{"formula": "Ca2Pt3InSi4", "sg": "P-4m2", "xc": "r²SCAN", "density of states at the Fermi level with spin-orbit coupling [per eV per atom]": 0.35}
{"formula": "Zr2NiSb2", "sg": "P6_3/mmc", "xc": "r²SCAN", "D(EF) [per eV per atom]": 0.22}
{"formula": "RbBiIn2Br6", "sg": "R3", "xc": "r²SCAN shifted to the HSE06 gap+SOC", "static index of refraction (electronic only)": 2.15, "optical dielectric constant": 4.62, "refractive index at 589 nm": 2.33, "double refraction at long wavelengths": 0.028, "optical anisotropy Δn (589 nm)": 0.040, "E_onset (direct absorption, α = 1/μm) [eV]": 2.43}
{"formula": "Sr4RhAg2", "sg": "C2/m", "xc": "r²SCAN", "D(EF) [per eV per atom]": 0.56}
{"formula": "Sr2Zn4GeSi3", "sg": "P-4m2", "xc": "r²SCAN", "C11 [GPa]": 115, "C12 [GPa]": 55.9, "C13 [GPa]": 36.1, "C33 [GPa]": 148, "C44 [GPa]": 35.9, "C66 [GPa]": 40.3}
{"formula": "Al2O3", "sg": "R3m", "xc": "r²SCAN", "avg. Bader charge (Al) [e]": 2.58, "avg. Bader charge (O) [e]": -1.72}
{"formula": "scheelite-type KIO4", "xc": "r²SCAN", "effective mass of electrons [m_e]": 0.77}
{"formula": "NaLiMgSe2", "sg": "P3m1", "xc": "r²SCAN shifted to the HSE06 gap", "E_onset (direct absorption, α = 1/μm) [eV]": 3.29, "theoretical absorption onset energy minus bandgap [eV]": 0.19, "E_onset (direct absorption, α = 10/μm) [eV]": 4.66, "linear absorption coefficient (direct transitions, 589 nm) [per μm]": 0.00, "theoretical maximum power conversion efficiency of a 0.5 μm thick solar cell from direct absorption [%]": 2.4}